DFT results

* tetragonal Sn₃Si₇ [I4̄m2, No. 119]: PBEsol mean atomic volume 23.8 Å^3/atom
* monoclinic HfZr₂WC₄ [Cm, No. 8]: PET-OMAD-S (machine-learned potential) bulk modulus B0 251 GPa
* cubic CsAlO₂ [Fd3̄m, No. 227]: LDA bulk modulus B0 106 GPa
* tetragonal RuPt [P4/mmm, No. 123], ε_biax = +1.6% in the (001) plane: PET-OMAD-S (machine-learned potential) (remark: without LO-TO splitting) highest optical phonon frequency at Γ 197 1/cm